Simulation summary

a-In–Ga–Zn–O with cation ratio In:Ga:Zn = 1:3:6, Ga atom (bonded to 4 O; 3.86 Å from the defect) at an O vacancy holding two H (charge +2; as one H on metal and a hydroxyl; the missing O was bonded to 1 In, 1 Ga and 1 Zn; nearest metals Ga at 2.1 Å, Zn at 2.5 Å, In at 2.7 Å, Zn at 3.3 Å and Ga at 3.5 Å)
functional: LAK on r2SCAN geometries
remark: such values missed their lab check; a learned potential made the glass
⁷¹Ga QCC (C_Q): -18.4 MHz